| crystal | case | theory | mean Born effective charge of nitrogen at right angles to the c axis [e] | mean Born effective charge of nitrogen parallel to the c axis [e] |
|---|---|---|---|---|
| Zn/Ge co-substituted wurtzite GaN with cation-site fractions of 25% Zn and 25% Ge | zero external stress, random alloy modelled by one Ga24Zn12Ge12N48 SQS | r2SCAN+rVV10 | -2.61 | -2.73 |